HSE06 predicts that a S dopant on an O site (SO) in ZnO (minimum-energy configuration at every charge state) (remark: not checked against measurements) has a ΔE<sub>f</sub> (q = 0) at a hydrostatic volume change ΔV/V<sub>0</sub> = -1.5% of 169 meV, a ΔE<sub>f</sub> (q = 0) at a hydrostatic volume change ΔV/V<sub>0</sub> = +1.5% of -164 meV, an E<sub>form</sub>(ε<sub>biax</sub> = -2%) − E<sub>form</sub>(ε<sub>biax</sub> = 0), (001) plane, q = 0 of 220 meV, an E<sub>form</sub>(ε<sub>biax</sub> = +2%) − E<sub>form</sub>(ε<sub>biax</sub> = 0), (001) plane, q = 0 of -224 meV, a change in defect formation energy at -1% strain under uniaxial stress along [100], charge state 0 of 30 meV and a change in defect formation energy at +1% strain under uniaxial stress along [100], charge state 0 of -32 meV.

HSE06 gives the N–C complex (NC–CSi) in 4H-SiC (space group P6<sub>3</sub>mc) (minimum-energy configuration at every charge state) (remark: not checked against measurements) a ΔE<sub>form</sub> at ε<sub>vol</sub> = -1.5% (hydrostatic), q = -1, E<sub>F</sub> at VBM of -160 meV, a ΔE<sub>form</sub> at ε<sub>vol</sub> = +1.5% (hydrostatic), q = -1, E<sub>F</sub> at VBM of 150 meV, a formation enthalpy change of the defect in charge state -1 with -2% equibiaxial strain in the (001) plane, Fermi energy at the valence-band edge of -351 meV, a formation enthalpy change of the defect in charge state -1 with +2% equibiaxial strain in the (001) plane, Fermi energy at the valence-band edge of 63 meV, an E<sub>form</sub>(ε = -1%) − E<sub>form</sub>(ε = 0), uniaxial σ ∥ [100], q = -1, E<sub>F</sub> = E<sub>V</sub>, lowest-energy orientation of -241 meV and an E<sub>form</sub>(ε = +1%) − E<sub>form</sub>(ε = 0), uniaxial σ ∥ [100], q = -1, E<sub>F</sub> = E<sub>V</sub>, lowest-energy orientation of -66 meV.

HSE06 gives vanadium (V, which isn't a vacancy) on Zr's site in monoclinic ZrO2 (space group P21/c) (in its lowest form at each charge) (remark: not checked against measurements) a ΔE<sub>form</sub> at ε<sub>vol</sub> = -1.5% (hydrostatic), q = +1, E<sub>F</sub> at VBM of -66 meV, a ΔE<sub>form</sub> at ε<sub>vol</sub> = +1.5% (hydrostatic), q = +1, E<sub>F</sub> at VBM of 35 meV, a formation enthalpy change of the defect in charge state +1 with -2% equibiaxial strain in the (001) plane, Fermi energy at the valence-band edge of -539 meV, a formation enthalpy change of the defect in charge state +1 with +2% equibiaxial strain in the (001) plane, Fermi energy at the valence-band edge of 291 meV, a ΔE<sub>f</sub> (q = +1, E<sub>F</sub> = E<sub>VBM</sub>) at -1% strain under uniaxial stress along [100] of -67 meV and a ΔE<sub>f</sub> (q = +1, E<sub>F</sub> = E<sub>VBM</sub>) at +1% strain under uniaxial stress along [100] of 63 meV.

HSE06 predicts that the H–Mg complex (H<sub>i</sub>–Mg<sub>Si</sub>) in α-quartz SiO<sub>2</sub> (space group P3<sub>2</sub>21) (minimum-energy configuration at every charge state) (remark: not checked against measurements) has a ΔE<sub>form</sub> at ε<sub>vol</sub> = -1.5% (hydrostatic), q = -1, E<sub>F</sub> at VBM of 58 meV, a ΔE<sub>form</sub> at ε<sub>vol</sub> = +1.5% (hydrostatic), q = -1, E<sub>F</sub> at VBM of -59 meV, a formation enthalpy change of the defect in charge state -1 with -2% equibiaxial strain in the (001) plane, Fermi energy at the valence-band edge of 208 meV, a formation enthalpy change of the defect in charge state -1 with +2% equibiaxial strain in the (001) plane, Fermi energy at the valence-band edge of -222 meV, an E<sub>form</sub>(ε = -1%) − E<sub>form</sub>(ε = 0), uniaxial σ ∥ [100], q = -1, E<sub>F</sub> = E<sub>V</sub>, lowest-energy orientation of 6 meV and an E<sub>form</sub>(ε = +1%) − E<sub>form</sub>(ε = 0), uniaxial σ ∥ [100], q = -1, E<sub>F</sub> = E<sub>V</sub>, lowest-energy orientation of -90 meV.

HSE06 predicts that the Y–F complex (YHf–FO) in ferroelectric orthorhombic HfO<sub>2</sub> (minimum-energy configuration at every charge state) (remark: not checked against measurements) has a ΔE<sub>form</sub> at ε<sub>vol</sub> = -1.5% (hydrostatic), q = -2, E<sub>F</sub> at VBM of 230 meV, a ΔE<sub>form</sub> at ε<sub>vol</sub> = +1.5% (hydrostatic), q = -2, E<sub>F</sub> at VBM of -225 meV, a formation enthalpy change of the defect in charge state -2 with -2% equibiaxial strain in the (001) plane, Fermi energy at the valence-band edge of 119 meV, a formation enthalpy change of the defect in charge state -2 with +2% equibiaxial strain in the (001) plane, Fermi energy at the valence-band edge of -250 meV, a ΔE<sub>f</sub> (q = -2, E<sub>F</sub> = E<sub>VBM</sub>) at -1% strain under uniaxial stress along [100] of -3 meV and a ΔE<sub>f</sub> (q = -2, E<sub>F</sub> = E<sub>VBM</sub>) at +1% strain under uniaxial stress along [100] of -8 meV.

HSE06 gives Sc on Hf's site next to W on Hf's site in HfZrO4 (space group Pc) (an ordered alloy, in its lowest form at each charge) (remark: not checked against measurements) a ΔE<sub>form</sub> at ε<sub>vol</sub> = -1.5% (hydrostatic), q = +1, E<sub>F</sub> at VBM of -87 meV, a ΔE<sub>form</sub> at ε<sub>vol</sub> = +1.5% (hydrostatic), q = +1, E<sub>F</sub> at VBM of 59 meV, a formation enthalpy change of the defect in charge state +1 with -2% equibiaxial strain in the (001) plane, Fermi energy at the valence-band edge of -181 meV, a ΔE<sub>f</sub> (q = +1, E<sub>F</sub> = E<sub>VBM</sub>) at -1% strain under uniaxial stress along [100] of 12 meV and a ΔE<sub>f</sub> (q = +1, E<sub>F</sub> = E<sub>VBM</sub>) at +1% strain under uniaxial stress along [100] of -28 meV.

HSE06 gives the Ge–C complex (GeSi–CSi) in beta-Si<sub>3</sub>N<sub>4</sub> (minimum-energy configuration at every charge state) (remark: not checked against measurements) a ΔE<sub>f</sub> (q = 0) at a hydrostatic volume change ΔV/V<sub>0</sub> = -1.5% of -179 meV, a ΔE<sub>f</sub> (q = 0) at a hydrostatic volume change ΔV/V<sub>0</sub> = +1.5% of 172 meV, an E<sub>form</sub>(ε<sub>biax</sub> = -2%) − E<sub>form</sub>(ε<sub>biax</sub> = 0), (001) plane, q = 0 of -384 meV, an E<sub>form</sub>(ε<sub>biax</sub> = +2%) − E<sub>form</sub>(ε<sub>biax</sub> = 0), (001) plane, q = 0 of 330 meV, an E<sub>form</sub>(ε = -1%) − E<sub>form</sub>(ε = 0), uniaxial σ ∥ [100], q = 0, lowest-energy orientation of -65 meV and an E<sub>form</sub>(ε = +1%) − E<sub>form</sub>(ε = 0), uniaxial σ ∥ [100], q = 0, lowest-energy orientation of 38 meV.

HSE06 gives the Si–Hf complex (SiAl–HfAl) in α-Al<sub>2</sub>O<sub>3</sub> (space group R-3c) (minimum-energy configuration at every charge state) (remark: the pair may not be bound; not checked against measurements) a ΔE<sub>form</sub> at ε<sub>vol</sub> = -1.5% (hydrostatic), q = +2, E<sub>F</sub> at VBM of 212 meV, a ΔE<sub>form</sub> at ε<sub>vol</sub> = +1.5% (hydrostatic), q = +2, E<sub>F</sub> at VBM of -205 meV, a formation enthalpy change of the defect in charge state +2 with -2% equibiaxial strain in the (001) plane, Fermi energy at the valence-band edge of 601 meV, a formation enthalpy change of the defect in charge state +2 with +2% equibiaxial strain in the (001) plane, Fermi energy at the valence-band edge of -131 meV, an E<sub>form</sub>(ε = -1%) − E<sub>form</sub>(ε = 0), uniaxial σ ∥ [100], q = +2, E<sub>F</sub> = E<sub>V</sub>, lowest-energy orientation of 89 meV and an E<sub>form</sub>(ε = +1%) − E<sub>form</sub>(ε = 0), uniaxial σ ∥ [100], q = +2, E<sub>F</sub> = E<sub>V</sub>, lowest-energy orientation of -42 meV.

HSE06 gives Si on Al's site next to Ti on Al's site in wurtzite AlN (space group P63mc) (in its lowest form at each charge) (remark: not checked against measurements) a ΔE<sub>f</sub> (q = 0) at a hydrostatic volume change ΔV/V<sub>0</sub> = -1.5% of 65 meV, a ΔE<sub>f</sub> (q = 0) at a hydrostatic volume change ΔV/V<sub>0</sub> = +1.5% of -66 meV, an E<sub>form</sub>(ε<sub>biax</sub> = -2%) − E<sub>form</sub>(ε<sub>biax</sub> = 0), (001) plane, q = 0 of 278 meV, an E<sub>form</sub>(ε<sub>biax</sub> = +2%) − E<sub>form</sub>(ε<sub>biax</sub> = 0), (001) plane, q = 0 of -281 meV, an E<sub>form</sub>(ε = -1%) − E<sub>form</sub>(ε = 0), uniaxial σ ∥ [100], q = 0, lowest-energy orientation of 36 meV and an E<sub>form</sub>(ε = +1%) − E<sub>form</sub>(ε = 0), uniaxial σ ∥ [100], q = 0, lowest-energy orientation of -72 meV.

HSE06 predicts that In on Si's site next to interstitial Ni in diamond cubic Si (space group Fd-3m) (in its lowest form at each charge) has a ΔE<sub>f</sub> (q = 0) at a hydrostatic volume change ΔV/V<sub>0</sub> = -1.5% of 165 meV, a ΔE<sub>f</sub> (q = 0) at a hydrostatic volume change ΔV/V<sub>0</sub> = +1.5% of -161 meV, a ΔE<sub>f</sub> at -2% biaxial strain in the (001) plane, lowest-energy defect orientation, q = 0 of 180 meV, a ΔE<sub>f</sub> at +2% biaxial strain in the (001) plane, lowest-energy defect orientation, q = 0 of -316 meV, an E<sub>form</sub>(ε = -1%) − E<sub>form</sub>(ε = 0), uniaxial σ ∥ [110], q = 0, lowest-energy orientation of 4 meV and an E<sub>form</sub>(ε = +1%) − E<sub>form</sub>(ε = 0), uniaxial σ ∥ [110], q = 0, lowest-energy orientation of -83 meV.

HSE06 predicts that the O–Be complex (ON–BeGa) in GaN (minimum-energy configuration at every charge state) (remark: not checked against measurements) has a ΔE<sub>f</sub> (q = 0) at a hydrostatic volume change ΔV/V<sub>0</sub> = -1.5% of -117 meV, a ΔE<sub>f</sub> (q = 0) at a hydrostatic volume change ΔV/V<sub>0</sub> = +1.5% of 104 meV, an E<sub>form</sub>(ε<sub>biax</sub> = -2%) − E<sub>form</sub>(ε<sub>biax</sub> = 0), (001) plane, q = 0 of -377 meV, an E<sub>form</sub>(ε<sub>biax</sub> = +2%) − E<sub>form</sub>(ε<sub>biax</sub> = 0), (001) plane, q = 0 of 325 meV, a change in defect formation energy at -1% strain under uniaxial stress along [100], charge state 0 of -61 meV and a change in defect formation energy at +1% strain under uniaxial stress along [100], charge state 0 of 58 meV.

HSE06 predicts that the C–As complex (CAs–AsB) in c-BAs (minimum-energy configuration at every charge state) (remark: not checked against measurements) has a ΔE<sub>form</sub> at ε<sub>vol</sub> = -1.5% (hydrostatic), q = -1, E<sub>F</sub> at VBM of 6 meV, a ΔE<sub>form</sub> at ε<sub>vol</sub> = +1.5% (hydrostatic), q = -1, E<sub>F</sub> at VBM of -11 meV, a strain-induced change in formation energy of the defect in charge state -1 with the Fermi level at the valence band maximum, most favourable orientation, (001) biaxial strain of -2% of -186 meV, a strain-induced change in formation energy of the defect in charge state -1 with the Fermi level at the valence band maximum, most favourable orientation, (001) biaxial strain of +2% of -326 meV, an E<sub>form</sub>(ε = -1%) − E<sub>form</sub>(ε = 0), uniaxial σ ∥ [110], q = -1, E<sub>F</sub> = E<sub>V</sub>, lowest-energy orientation of -137 meV and an E<sub>form</sub>(ε = +1%) − E<sub>form</sub>(ε = 0), uniaxial σ ∥ [110], q = -1, E<sub>F</sub> = E<sub>V</sub>, lowest-energy orientation of -161 meV.